Calculated properties

Compound  Space group  Theory  Remark  Net magnetic moment [μB/atom]
F6 Li1 Ni2  R3, No. 146  r2SCAN+U  the magnetic order is undecided  0.33
Be1 Rb2 S4 Si1  C2, No. 5  PBE  -  0.00